* a-In–Ga–Zn–O with cation ratio In:Ga:Zn = 10:1:1, O atom (of those within 4 Å) whose 1s level changes most at an O vacancy (charge 0): r2SCAN with half a core hole (remark: such values missed their lab check; a learned potential made the glass; most sites may ionize in a larger cell; some sites include a lasting rearrangement of the glass) centroid of the O K-edge absorption (over 528 to 548 eV, with 1 eV broadening, calibrated to ZnO's measured peak, mean over 14 sites) 538.24 eV, centroid of the O K-edge absorption (over 528 to 548 eV, with 1 eV broadening, calibrated to ZnO's measured peak, lowest of 14 sites) 537.89 eV, centroid of the O K-edge absorption (over 528 to 548 eV, with 1 eV broadening, calibrated to ZnO's measured peak, highest of 14 sites) 538.64 eV, scatter (1σ) of the centroid of the O K-edge absorption (over 14 sites) 0.22 eV, centroid of the O K-edge absorption (over 528 to 548 eV, with 1 eV broadening, calibrated to ZnO's measured peak, mean over the 3 sites where it's bonded to 2 In and 1 Ga) 538.48 eV, centroid of the O K-edge absorption (over 528 to 548 eV, with 1 eV broadening, calibrated to ZnO's measured peak, mean over the 5 sites where it's bonded to 4 In) 538.04 eV
* 4H-polytype SiC, (0001) surface with bilayer steps, remaining dangling bonds terminated by H, reaction PH3(g) → PH2* + H* (dissociative adsorption; PH2 goes to the Si atom and H to the C atom) at an atom of a step's edge and a top atom bonded to it (bare C and bare Si), 2.62 nm² surface cell: transition-state theory on HSE06-D3(BJ)//r2SCAN+rVV10 (remark: r2SCAN+rVV10 missed its lab check on barriers) log10 of the rate of crossing the barrier in s⁻¹ (from the gas at 1 Torr, per free site, 1100 °C) 4.5, log10 of the rate of crossing the barrier in s⁻¹ (from the gas at 1 Torr, per free site, 1350 °C) 4.3, log10 of the rate of crossing the barrier in s⁻¹ (from the gas at 1 Torr, per free site, 1600 °C) 4.2, log10 of the rate constant of crossing the barrier in s⁻¹ (from the adsorbed state, 1100 °C) 10.2, log10 of the rate constant of crossing the barrier in s⁻¹ (from the adsorbed state, 1350 °C) 10.5, log10 of the rate constant of crossing the barrier in s⁻¹ (from the adsorbed state, 1600 °C) 10.8
* NiSi (Pnma), interstitial B, most stable site, B next to 4 Si and 6 Ni: r2SCAN Bader charge of B -1.04 e, Bader volume of B 8.9 Å³
* silicon (111), monolayer hydrogen-terminated (one H per top Si atom), after 7.8 H per nm² are replaced by fluorine, removal of one surface atom as SiF(g), 1.15 nm² surface cell: rev-vdW-DF2//r2SCAN+rVV10 (remark: not checked against measurements; an upper bound) removal energy (at the easiest site found, with any ligands taken from the surface) 5.43 eV
* interstitial Co in a-SiN:H with 20 at.% H, charge state q = 0, arithmetic mean over cells: r2SCAN (remark: not checked against measurements; the glass is a bond-switching model) barrier to migrate 10 Å from its lowest site 2.30 eV
* SiI3OCH(CH2N(CH3)2)(CH3) on Si-terminated NiSi2(111): detailed balance with unit sticking on r2SCAN+rVV10//rev-vdW-DF2 (remark: the same calculation in rev-vdW-DF2 missed its lab check on binding energies) log10 of the desorption rate constant in s⁻¹ (200 °C) 5.1, log10 of the desorption rate constant in s⁻¹ (300 °C) 7.6, log10 of the desorption rate constant in s⁻¹ (400 °C) 9.4
* a-In–Ga–Zn–O with cation ratio In:Ga:Zn = 1:4:1, O atom (bonded to 1 In and 2 Ga; 3.53 Å from the defect) at an O vacancy (charge 0; the missing O was bonded to 1 In and 2 Ga; nearest metals Ga at 1.3 Å, Ga at 1.7 Å, In at 2.5 Å, Ga at 3.1 Å and Ga at 3.4 Å): r2SCAN (remark: not checked against measurements; a learned potential made the glass; with the core hole its sign may differ) initial-state O 1s binding-energy shift (relative to its element's mean in the defect-free film) 0.28 eV, initial-state O 1s binding-energy shift (relative to the same atom without the defect) 0.14 eV
* amorphous SiO2 with 4.1×10¹⁴ OH/cm², reaction O-H* + Ru(acac)3 → O-Ru(acac)2* + Hacac (Ru(acac)3 = tris(acetylacetonato)ruthenium) at a full inhibitor layer of (dimethylamino)trimethylsilane (bound by SiMe3(NMe2) + H* → SiC3H9* + C2H7N; 2.8 per nm²), 1.45 nm² supercell: r2SCAN+rVV10 (remark: not checked against measurements; from a constrained structure, not a true saddle; one patch of a glass that a learned potential made; the slab has a lower form) transition-state energy (relative to the separated reactants) 2.85 eV
* the reaction Ru(CH2CHCHCH2)(PhEt)* → Ru(CH2CHCHCH2)* + PhEt* on Ru(0001) precovered with 10.1 H per nm², 1.59 nm² cell, PhEt: ethylbenzene: r2SCAN+rVV10//rev-vdW-DF2 (remark: the same calculation in rev-vdW-DF2 missed its lab check on clean surfaces' barriers; the barrier may be far too high, as the path may not begin at the reactant's lowest pose; the search may have missed a lower arrangement of the layer) activation barrier from the adsorbed reactant 0.51 eV, energy of the transition state relative to the gas-phase reactant -2.78 eV
* amorphous Si3N4 substrate covered with NH2 at 4.3 per nm² and NH at 4.3 per nm², etch step (*N)3Si(NH2) + HF(g) + H2O(g) → (*N)2SiF(NH2) + *NH + H2O(g) (HF breaking the Si-N back bond, with H2O as the proton's relay), Si site with initial Si-N bond lengths of 1.72, 1.75, 1.77 and 1.77 Å, cleavage of the 1.77 Å bond, 1.16 nm² surface cell: HSE06-D3(BJ)//r2SCAN+rVV10 (remark: not checked against measurements; its edge-sharing tetrahedra may be unusually reactive; one patch of a glass that a learned potential made; one site of one small amorphous model; the surface is metastable, as it has a lower form) reaction energy (from the separated reactants to the separated products) -1.05 eV, reaction energy (from the separated reactants to the adsorbed products, before desorption) -1.47 eV, desorption energy of the gaseous product 0.42 eV
* polar orthorhombic zirconia, K-on-Zr substitution (K_Zr): r2SCAN with HSE06 band edges (remark: the host's gap may be too narrow; the carriers probably lie mostly on the host's atoms) transition level above valence band (0/-1) 1.12 eV, transition level below conduction band (0/-1) 4.38 eV
* gas-phase dissociative electron attachment e⁻ + RuEt(CO) → RuEt⁻ + CO: PBE0-D3(BJ)//ωB97X-D3(BJ) (remark: not checked against measurements) thermochemical threshold energy at 0 K 1.84 eV
* clean wz-ZnO(10-10) surface, O atom (in ClMoO2; bonded to Mo, and to Zn of the surface) of the adsorbed product of the step MoO2Cl2 → MoO2Cl* + Cl*, coverage 0.75 × 10¹⁴ cm⁻²: r2SCAN+rVV10 (remark: the product may have lower forms) bond length O-Mo 1.75 Å, bond length O-Zn (to the surface) 1.99 Å, height above the adsorbate-free surface's top heavy atom 1.6 Å
* tantalum (Im-3m), isotropic in-plane tensile strain, (100) orientation, out-of-plane lattice spacing optimized: r2SCAN mean in-plane true stress (at 5% biaxial strain) 5.96 GPa, mean in-plane true stress (at 6% biaxial strain) 7.19 GPa, mean in-plane true stress (at 8% biaxial strain) 11.3 GPa, mean in-plane true stress (at 10% biaxial strain) 16.1 GPa, mean in-plane true stress (at 12% biaxial strain) 20.4 GPa, mean in-plane true stress (at 14% biaxial strain) 23.8 GPa
* amorphous solid TiSi2, generated by melt quenching: PBEsol (remark: a learned potential made the glass) typical distance from Ti to the nearest Ti 2.95 Å, typical distance from Ti to the nearest Si 2.52 Å, typical distance from Si to the nearest Si 2.41 Å
* amorphous SiO_x network with stoichiometry x = 1.75 (represented by Si40O70), reaction Si-O + H2O → Si-OH + H-O of one molecule with one Si-O bond, at one 1.64 Å bond picked for a low transition state and for a low product, with the attacked Si bonded to 3 O and 1 Si, and the leaving O to 2 Si at an angle of 139° to the bond: r2SCAN+rVV10 (remark: the glass is a bond-switching model) zero-point correction to the energy of the molecule beside the bond before it reacts (relative to the free gas and the empty glass) 0.07 eV, zero-point correction to the transition-state energy (relative to the free gas and the empty glass) 0.01 eV, zero-point correction to the reaction energy (from the free gas and the empty glass) 0.10 eV
* gas-phase dissociation ZnMeI → ZnI + CH3: CCSD(T)//ωB97X-D3(BJ) (remark: not checked against measurements) bond dissociation energy at 0 K 3.15 eV
* ion-pair production in the gas phase (e + Pt(OH)2 → Pt(OH)⁺ + OH⁻ + e): PBE0-D3(BJ)//ωB97X-D3(BJ) (remark: not checked against measurements; a ground state's spin is unsure) thermochemical threshold energy at 0 K 11.08 eV
* the reaction CH2CHCH* → CH2CHC* + H* on Si-terminated PtSi(011) (axes b < a < c): optB88-vdW//rev-vdW-DF2 (remark: not checked against measurements) reaction energy (each species adsorbed separately) 1.13 eV
* substitutional S on Ni sites at the NiAl(110)/TaN(0001) interface (WC-type TaN, Ta-terminated), 1 solute per 1.51 nm², 13:20 surface unit cell match, twist angle 16.1°, TaN strain 1.5% and -0.6%: r2SCAN (remark: not checked against measurements; an idealized interface, with no sites tried inside the TaN; the host has moments that may be an artifact; the conductor would break within itself first) free-surface segregation energy from a substitutional site in bulk NiAl (negative if bound) (solute on the TaN fracture surface) -5.59 eV
* ligand exchange reaction [Pt(NH3)3(H2O)]²⁺ + NH3 → [Pt(NH3)4]²⁺ + H2O in water: r2SCAN-D4/SMD//B3LYP-D4 with 12 explicit outer waters (remark: the same calculation in ωB97M-V/SMD missed its lab check; the method's mean absolute error on like measurements is 1.9 log units) log10 of the binding constant at 25 °C 9.0
* O interstitial defect in amorphous InGaZnO4, at a site where it rests at charge 0 as a peroxide ion, with O bonded to In at 2.24 Å, In at 2.25 Å, In at 2.30 Å, and O bonded to Ga at 2.09 Å, Ga at 2.32 Å, Fermi level at the conduction band minimum, against ½O2: HISS (remark: a learned potential made the glass; not checked against measurements, and a related check on crystals missed; a single hole may be bound too weakly; one site in one model) formation energy (charge -1) -0.40 eV
* fourth transition state in the aqueous cleavage of the Si-N bond of Si(NH2)2F-N(SiH3)2 (a cluster model of silicon nitride) by acid hydrolysis with H3O⁺, 3 further explicit waters, etchant at 1 mol/L, associative path; at this point: Si-O forms: ωB97M-V/SMD//B3LYP-D4 Si-N Wiberg bond order (bond to the leaving group) 0.69, intrinsic atomic orbital charge on the central Si 1.83 e, intrinsic atomic orbital charge on the leaving N -1.34 e, Si-O Wiberg bond order (forming bond) 0.09
* Ir(cyclo[CCHCHCHCH])(CO)2 on Ir(211): r2SCAN+rVV10//rev-vdW-DF2 (remark: the same calculation in rev-vdW-DF2 missed its lab check) formation energy (against Ir(s), CH4(g), H2O(g) and H2(g)) 6.13 eV
* the intermediate in the aqueous cleavage of the Si-O bond of Si(OSi(OH)3)2F-OSi(OH)3 (a cluster model of SiO2) by OH⁻, 3 further explicit waters, etchant at 1 mol/L, associative path; at this point: adduct: B3LYP-D4/C-PCM Si-O distance (bond to the leaving group) 1.724 Å
* a-In–Ga–Zn–O with cation ratio In:Ga:Zn = 3:1:1, O atom (neighbours In at 2.11 Å (which has 6 O), In at 2.13 Å (6 O), In at 2.14 Å (6 O), In at 2.40 Å (6 O)), defect-free, melt-quenched sample 3, broadened by 1 eV, energy scale aligned to the experimental peak of ZnO: r2SCAN with half a core hole (remark: not checked against measurements; a learned potential made the glass) peak cross-section of the O K-edge absorption (1st of 2 peaks) 1.09 Mb, peak cross-section of the O K-edge absorption (2nd of 2 peaks) 1.15 Mb
* Pca2_1 ZrO2:Sc with 6.25% Sc on the cation sublattice and 1.56% compensating plus 1.56% uncompensated V_O on the O sublattice, fully relaxed, one Zr30Sc2O62 special quasirandom structure (SQS), single-domain, x_1 along the long axis and x_3 along P, with P referenced to fluorite: LDA (remark: not checked against measurements) piezoelectric constant d33 -4.1 pm/V, piezoelectric constant d31 0.7 pm/V, piezoelectric constant d32 -2.7 pm/V, piezoelectric constant d15 -1.0 pm/V, piezoelectric constant d24 11.1 pm/V, piezoelectric constant d33,f of a clamped film (along c) -4.85 pm/V
* reaction Mo(N(CH3)2)3* → Mo(N(CH3)2)2* + N(CH3)2* on Mo/N-terminated β-Mo2N(001): RPBE//rev-vdW-DF2 (remark: the program warned about an electronic state) activation barrier from the adsorbed reactant 0.87 eV
* monoclinic HfO2(010) between TiN(001) electrodes with 7.5 more O per nm², Ti atom (bonded to 3 O at 1.85 to 2.14 Å and 4 N at 2.20 to 2.42 Å; 0.6 Å outside the electrode's outer plane) in a stack: LAK ΔSCF on r2SCAN geometries (remark: atoms' shifts narrowly missed their lab check; one small model of the interface) core-level Ti 2p3/2 binding energy (from the Fermi level, calibrated to one measured line) 456.57 eV, core-level Ti 2p binding-energy shift (relative to the mean line inside the electrode) 1.55 eV
* NH2⁻ formation from RhCl(NH2) by gas-phase DEA with loss of neutral RhCl: B2GP-PLYP-D3(BJ)//ωB97X-D3(BJ) (remark: not checked against measurements; a ground state's spin is unsure) thermochemical threshold energy at 0 K 1.80 eV
* a-In–Ga–Zn–O with cation ratio In:Ga:Zn = 4:2:3, 16 Ga atoms, sample 1, generated by quenching, no defect introduced: HSE06 on r2SCAN geometries (remark: such values missed their lab check; a learned potential made the glass) mean size of the quadrupole coupling C_Q of ⁷¹Ga (over all) 14.4 MHz, mean size of the quadrupole coupling C_Q of ⁷¹Ga (over the 9 bonded to 4 O) 14.2 MHz, mean size of the quadrupole coupling C_Q of ⁷¹Ga (over the 7 bonded to 5 O) 14.8 MHz
* wurtzite AlN (P63mc), Be on Al's site next to a vacancy of Al, net spin 0 μB at charge 0 and 1 μB at charge -1: DD-r2SCAN (remark: the spin is unsure; may be a broken-symmetry spin state) transition level above valence band (0/-1) 2.13 eV, transition level below conduction band (0/-1) 4.52 eV